Q: What does DFT-HSE06 give for Ti12Cu3Ni (No. 139) (+2% axial strain in the [110] direction)?
A: The V/N is 15.7 Å^3/atom.

Task: estimate the DFT-HSE06 result for CaPt2ZnSi (P4/nmm).
Answer: V/N 18.0 Å^3/atom

Q: What does DFT-HSE06 give for Ba2PtHgN (No. 123)?
A: The V/N is 26.6 Å^3/atom.

Q: What does DFT-r2SCAN give for Zr2InTe4 (No. 10)?
A: The V/N is 34.1 Å^3/atom.